Calculated properties

- C2H4 on fluorinated m-ZrO2(-111), surface F density 18.0 × 10¹⁴ cm⁻², coverage 0.75 per nm², intact: r2SCAN+rVV10 (remark: the surface is metastable, as it has a lower form) minimum nonbonded C(ads)···Zr(surf) distance 3.31 Å, largest change in C-C bond length on adsorption 0.007 Å, largest change in C-H bond length on adsorption 0.002 Å
- an O vacancy near the interface of GeO2 on Ge(001), 5.1 Å into the amorphous GeO2 from interface 2, total charge 0, reaction: Ge-Ge + a free H atom → Ge• + H-Ge, or a bridge of H: RPBE (remark: one path at one site in one model; a doubtful saddle; may include a change elsewhere in the stack; no saddle lies above both ends; not checked against measurements) relative energy of the transition state, referenced to the neutral site plus a free H atom 0.15 eV
- amorphous In-Ga-Zn oxide (In:Ga:Zn = 1:4:1), Ga atom (bonded to 5 O at 1.88 to 2.06 Å), defect-free, quenched sample 3: LAK on r2SCAN geometries (remark: such values missed their lab check; a learned potential made the glass) ⁷¹Ga NMR quadrupolar coupling parameter C_Q -18.8 MHz
- hydroxylated α-Al2O3(1-102), with 4.1 terminal OH and 4.1 bridging OH per nm², recoil ejection of Al(OH) from the surface, kick along the outward normal to the group Al(OH) as a whole, which has 5 Al-O bonds to the surface and whose Al lies 2.26 Å below the highest atom, 1.22 nm² cell at 0 K: PBEsol on r2SCAN geometries (remark: not checked against measurements) unrelaxed removal energy of neutral Al(OH) (all atoms fixed) 12.00 eV
- N2 adsorbed on Mo(110) precovered with 1.1 PhMe per nm², 1.75 nm² cell: rev-vdW-DF2 shortest N–Mo bond length between adsorbate and surface 2.07 Å, r(N–N) within the adsorbate 1.32 Å
- α-cristobalite SiO2(101) with 4.9 Si-H per 100 Å², etch step (*O)3SiH + HF(g) + H2O(g) → (*O)2SiHF + *OH + H2O(g) (HF breaking the Si-O back bond, with H2O as the proton's relay), 1.63 nm² cell: r2SCAN+rVV10 equilibrium length of the product's new Si-F bond 1.59 Å, equilibrium length of the product's new O-H bond 0.96 Å
- elementary step Al(CH3)2Cl* → Al(CH3)Cl* + CH3* on IrAl(110) (Al/Ir termination) precovered with 2.9 PF3 per nm², 1.02 nm² cell: RPBE//rev-vdW-DF2 (remark: a bond is so stretched that an adsorbate may be little more than its pieces; it may split as it lands; the saddle has no imaginary mode on a rigid slab) intrinsic activation energy of the surface step, from the adsorbed reactant 0.25 eV
- CH3CH2O(ads) on Rh(111) with an initial acetylacetonate coverage of 1.9 per nm², 1.57 nm² cell, acac: acetylacetonate: optB88-vdW//rev-vdW-DF2 (remark: the same calculation in rev-vdW-DF2 missed its lab check on clean surfaces; the clean surface's cell may differ in width) ΔE_ads relative to the clean surface (positive = weaker adsorption) 0.08 eV
- NbN (P-6m2), Cd on N's site: DFT (r2SCAN) (remark: not checked against measurements; a structure wasn't relaxed in its final electronic state) solution energy of Cd relative to bulk Cd and N2 12.90 eV
- B4 ZnO, silver–aluminum defect pair (Ag_Zn–Al_Zn), in its lowest form at each charge: DD-r2SCAN (remark: not checked against measurements) lowest principal value of the defect elastic dipole, q = +1, Fermi energy at the valence-band maximum (expansion positive) 0.3 eV, intermediate principal component of the defect elastic dipole in charge state +1, Fermi energy at the valence-band maximum, positive for a defect that expands the host 4.2 eV, largest elastic dipole eigenvalue at charge +1, Fermi energy at the valence-band maximum (positive if the lattice expands) 7.6 eV
- initially clean Nb(110) after adsorption of 19.6 N atoms per nm², 0.92 nm² cell: r2SCAN+rVV10 average Bader charge of added N bonded to 6 Nb, at least one of which lies more than 0.6 Å above it -1.77 e, ⟨d(N–Nb)⟩ for added N with 6-fold Nb coordination and at least one bonded Nb more than 0.6 Å above it 2.172 Å
- a-GaZnO (Ga:Zn = 1:5), O atom (bonded to 1 Ga and 2 Zn; 2.80 Å from the defect) at an O vacancy holding two H (charge 0; as two H on metals; the missing O was bonded to 1 Ga and 3 Zn; nearest metals Ga at 1.8 Å, Zn at 2.0 Å, Zn at 2.7 Å, Zn at 2.8 Å and Zn at 3.1 Å): LAK on r2SCAN geometries (remark: such values missed their lab check; a learned potential made the glass) ¹⁷O quadrupolar coupling constant C_Q 4.22 MHz
- 6-cation-layer rutile (P42/mnm) TiO2(100) slab in vacuum, 2×2 cell, with 1 × (3 O replaced by 2 N) on each face per 54 Å² cell: one-shot HSE06 on r2SCAN+rVV10 orbitals and geometries (remark: not checked against measurements; these methods wrongly put other TiO2 phases below rutile) ΔEf with respect to the bulk rutile (P42/mnm) phase and free NH3 and H2O at 0 K 573.7 meV per cation
- silver interstitial in amorphous Pd80Si20, relaxed from the largest voids, mean over sites: DFT (r2SCAN) (remark: a learned potential made the glass) electrons lost by Ag at its resting site (Bader analysis) 0.10 e, Ag Bader volume at the local minimum 15.5 Å3, magnetic moment of Ag at rest 0 Bohr magnetons, d_min(Ag–X) at rest, X = any neighbouring atom 2.60 Å
- Re (P63/mmc), in tension along [10-10], other stresses relaxed: DFT (r2SCAN) (remark: in r2SCAN the structure is unstable, or nearly so, even before it's strained) length of the most stretched Re–Re bond at 27.5% tensile strain 3.324 Å
- NiSi2 (Fm-3m, cubic), carbon hopping between interstitial positions, at the highest saddle for diffusion in three dimensions, C next to 2 Si and 2 Ni: DFT (r2SCAN) C Bader charge -2.12 e, QTAIM atomic basin volume of C 12.7 Å3
- SiC (P63mc), F on C's site at the threading edge (a-type) dislocation, 4H polytype, Burgers vector 1/3⟨11-20⟩, line along [0001], glide plane (1-100), lowest core structure found, one defect per 10.1 Å of line: HSE06 on r2SCAN geometries (remark: the same calculation in r2SCAN missed its lab check in Si; may not be converged with the cell's size; a better reconstructed core would probably bind less) binding energy to the dislocation (positive = attractive) for a mid-gap Fermi level, charge state 0 at the core and +1 in the bulk 5.34 eV, Eb to the dislocation (q = +1, Eb > 0 attractive) 5.00 eV, Eb to the dislocation (q = 0, Eb > 0 attractive) 6.67 eV
- Pd2Si (P-62m), Ni migration by the vacancy mechanism, on Pd's site, paired with a vacancy of Pd: optB86b-vdW on r2SCAN geometries (remark: not checked against measurements; activation energies built on it missed their lab check) migration energy along [001] 1.23 eV, upper bound on the barrier to 3D long-range migration, Em 1.48 eV, highest saddle-point energy for solute jumps, relative to the most stable solute–vacancy pair 1.06 eV
- elementary step CH3C(CH2)NC(CH2)NC(CH3)CH3* → CH3C(CH2)NC(CH2)NC(CH2)CH3* + H* on the Al/Cu-terminated η2-CuAl(001) surface, with cell axes ordered b < c < a: harmonic transition-state theory on RPBE//rev-vdW-DF2 lg(k_fwd/s⁻¹) at 200 °C 5.3, lg(k_fwd/s⁻¹) at 300 °C 6.8, lg(k_fwd/s⁻¹) at 400 °C 7.8, log10 of the site-normalized backward rate constant in s⁻¹ at unit coverages, 300 °C 5.2
- GeSe with an amorphous structure, reaction Ge-Se + NH3 → Ge-NH2 + H-Se of one molecule with one Ge-Se bond, at one 2.51 Å bond picked for a low product, with the attacked Ge bonded to 3 Se, and the leaving Se to 2 Ge at an angle of 101° to the bond, in the product: r2SCAN+rVV10 (remark: a learned potential made the glass; other bonds change too; the attacked bond doesn't fully break) Bader effective charge of the Ge being attacked 0.85 e, partial charge (Bader) on the leaving Se -0.29 e, net Bader charge on the reacting molecule's N -1.33 e, atoms-in-molecules (AIM) net charge of the transferred hydrogen -0.04 e
- wurtzite GaN (P63mc, hexagonal), scandium–nitrogen defect pair (Sc_Ga–N_i), charge -1, atom: Ga with 5 N at 1.96 to 2.17 Å, 2.2 Å from the defect: DFT (r2SCAN) ground-state partial charge on gallium from Bader analysis 1.67 e, change in Ga Bader charge relative to the perfect crystal 0.06 e
- amorphous 3:2:1 indium-gallium-zinc oxide, Zn atom (neighbours O at 1.90, 2.05 and 2.08 Å; H at 1.66 Å; nearest metal Zn at 2.81 Å; 1.66 Å from the defect) at an O vacancy holding one H (charge -1; as H on metal; the missing O was bonded to 1 In, 1 Ga and 1 Zn; nearest metals In at 1.9 Å, Ga at 2.0 Å, Zn at 2.4 Å, In at 2.5 Å and Ga at 3.0 Å): DFT (r2SCAN) (remark: not checked against measurements; a learned potential made the glass; it may ionize in a larger cell; metals trap two of the electrons, and in HSE06 such forms are almost never as stable as charge +1; includes a lasting rearrangement of the glass; without the cell's charged background, about 0.2 eV higher per unit of positive charge; with the core hole its sign may differ) initial-state Zn 1s core-level binding energy shift relative to the Zn average in the defect-free film 0.82 eV, initial-state ΔBE(Zn 1s) vs. the same atom without the defect 0.52 eV
- a-GaZnO (Ga:Zn = 1:2), O atom (of a hydroxyl; neighbours Ga at 1.88 Å (which has 4 O), Zn at 1.98 Å (4 O); H at 1.037 Å; 1.04 Å from the defect) at interstitial H (charge +1; as a hydroxyl; nearest metals Ga at 2.3 Å, Zn at 2.4 Å, Ga at 2.4 Å, Ga at 2.6 Å and Zn at 2.7 Å): LAK ΔSCF on r2SCAN geometries (remark: a learned potential made the glass; without the cell's charged background, about 0.2 eV higher per unit of positive charge) O 1s chemical shift in binding energy, referenced to the average of all O sites in the defect-free film 1.37 eV
- gas-phase dissociative electron attachment e⁻ + SiCl2(NHtBu) → SiCl(NHtBu)⁻ + Cl: CCSD(T)//ωB97X-D3(BJ) (remark: not checked against measurements) 0 K thermochemical threshold energy 2.44 eV
- Σ9 (221) symmetric tilt grain boundary about the [1-10] axis in CsCl-type NiAl with Co in place of Ni, 1.35 solute atoms per nm²: r2SCAN + Landauer transport (remark: this method missed its lab check on pure metals' clean boundaries; a lower structure may exist; the solute hardly binds there; the solute's site lies off the boundary plane; what a magnetic solute adds depends strongly on the functional; the functionals differ on the solute's moment; may not be converged) RA_↑ 2.21 fΩ m², RA of the spin-down channel alone 2.22 fΩ m²
- H interstitial near SiO2 on both polar faces of Al0.25Ga0.75N, 3.6 Å into the amorphous SiO2 from interface 1, the metal face, (0001), of Al0.25Ga0.75N against SiO2, bonded to 1 O at charge +1, bonded to 1 Si at charge -1: DFT (r2SCAN) (remark: one site in one model; the defect moves or rebonds away from this site; not converged with the cell's size; its depth differs with its charge; the same calculation in HSE06 missed its lab check) ε(+1/-1) − E_VBM, Al0.25Ga0.75N 2.30 eV
- H-precovered InN(000-1), reaction In(CH3)3(g) + H* → In(CH3)2* + CH4(g) (exchange with a surface group; the molecule's C atom bonds to the surface group's H atom, and the rest of the molecule stays on the surface) at a surface N atom, H on three top atoms in four, 1.30 nm² cell: transition-state theory on RPBE//r2SCAN+rVV10 (remark: not checked against measurements) log rate (base 10, s⁻¹ per free site) with the gas at 1 Torr as the initial state, at 400 °C -5.2, log rate (base 10, s⁻¹ per free site) with the gas at 1 Torr as the initial state, at 550 °C -4.1, log rate (base 10, s⁻¹ per free site) with the gas at 1 Torr as the initial state, at 700 °C -3.3, log10 of the rate coefficient in s⁻¹ for crossing the barrier out of the adsorbed state at 400 °C 5.2, log10 of the rate coefficient in s⁻¹ for crossing the barrier out of the adsorbed state at 550 °C 6.8, log10 of the rate coefficient in s⁻¹ for crossing the barrier out of the adsorbed state at 700 °C 7.9
- amorphous 1:1:4 indium-gallium-zinc oxide, O atom (of a hydroxyl; neighbours Zn at 2.05 Å (which has 4 O), Zn at 2.12 Å (5 O), Zn at 2.13 Å (5 O); H at 0.965 Å; 0.97 Å from the defect) at interstitial H (charge -1; as a hydroxyl; nearest metals Zn at 2.5 Å, Zn at 2.5 Å, In at 2.7 Å, Zn at 2.7 Å and Zn at 2.8 Å): DFT (r2SCAN) (remark: not checked against measurements; a learned potential made the glass; metals trap two of the electrons, and in HSE06 such forms are almost never as stable as charge +1; includes a lasting rearrangement of the glass; without the cell's charged background, about 0.2 eV higher per unit of positive charge; with the core hole its sign may differ) initial-state O 1s core-level binding energy shift relative to the O average in the defect-free film 0.38 eV, initial-state ΔBE(O 1s) vs. the same atom without the defect 0.63 eV
- SiO2/Si0.75Ge0.25(110) strained to Si, Si atom (bonded to 3 Si at 2.35 to 2.37 Å; 0.0 Å from the defect's centre; 0.6 Å into the Si0.75Ge0.25 from the interface) at a Si dangling bond (backed by three Si, a centre of the Pb family) (charge -1; 0.6 Å into the Si0.75Ge0.25 from the interface) in a stack: HSE06 ΔSCF (remark: atoms' shifts narrowly missed their lab check; one small model of the interface; the frozen core made Si's shifts 12% too large in test molecules) Si 2p binding energy shift with respect to the same atom without the defect -1.55 eV
- Y2O3 with an amorphous structure, reaction Y-O + H2 → Y-H + H-O of one molecule with one Y-O bond, at one 2.28 Å bond picked for a low product, with the attacked Y bonded to 6 O, and the leaving O to 4 Y at angles of 89°, 100° and 134° to the bond: r2SCAN on r2SCAN+rVV10 geometries (remark: the same calculation in r2SCAN+rVV10 missed its lab check on reaction energies; a learned potential made the glass; other bonds change too; the search is unsure in glasses with a metal; the attacked bond doesn't fully break) ΔrE relative to the infinitely separated molecule and glass, negative if exoergic 0.02 eV
- GaAs (F-43m, cubic), interstitial O at the As core of the Lomer edge dislocation, Burgers vector 1/2⟨110⟩, line along ⟨110⟩, glide plane (001), core structure: 5/7 ring, one defect per 16.0 Å of line: DFT (r2SCAN) (remark: not checked against measurements; includes the potential of a charged line, which depends on the cell; the crystal between the cell's cores is strongly sheared) core-site defect level (0/-2) above bulk Ev 0.29 eV
- monoclinic P21/c ZrO2 with 6.25% cation-site Ca doping and 3.12% of O sites vacant for charge compensation, clamped to the polar phase's (001) plane at 0% biaxial strain, in its own lowest orientation, one quasi-random Zr30Ca2O62 cell: r2SCAN+rVV10 (remark: not checked against measurements) tr(ε^S)/3 (static, relative) 19.0, strain-clamped static relative permittivity normal to the film, longest cell axis out of plane and unique twofold axis in plane 16.4, ⟨ε∞⟩ 4.75, smallest eigenvalue of the static εr tensor at zero strain change 16.2, middle principal static relative permittivity at fixed strain 20.1, largest principal low-frequency dielectric constant, clamped (fixed strain) 20.6